DFT results

According to DFT-PBEsol, disorder due to antisite defects in Al<sub>3</sub>Ti (space group I4/mmm) (D022 structure, long-range order parameter 0.89, where 1 is ordered and 0 random) has a minimum Ti–Ti nearest-neighbor distance of 2.72 Å, a smallest separation between any titanium atom and its nearest aluminum neighbour of 2.66 Å and a minimum Al–Al nearest-neighbor distance of 2.67 Å.